crystal & case & method & remark & result \\
\hline
Al(acac)(CH$_{3}$)(ads) on Rh(100) & acac: acetylacetonate & RPBE//rev-vdW-DF2 & the same calculation in rev-vdW-DF2 missed its lab check & ΔE$_{form}$ (ref. Al(s), CH$_{4}$(g), H$_{2}$O(g), H$_{2}$(g)) 4.54 eV \\
BH$_{2}$* on I-precovered Mo(110), 6.2 I nm⁻² & simulation cell of 1.12 nm² in the surface plane & rev-vdW-DF2 & this method missed its lab check on clean surfaces & formation energy w.r.t. BH$_{3}$(g) + H$_{2}$(g) -1.77 eV; change in adsorption energy relative to the clean surface (positive = weaker binding) 0.70 eV \\
NH2 adsorbed on Ru(10-15) precovered with 1.8 PhEt per nm² & 1.69 nm² cell, PhEt: ethylbenzene & r2SCAN+rVV10//rev-vdW-DF2 & the same calculation in rev-vdW-DF2 missed its lab check on clean surfaces & formation energy w.r.t. NH$_{3}$(g) + H$_{2}$(g) -1.14 eV \\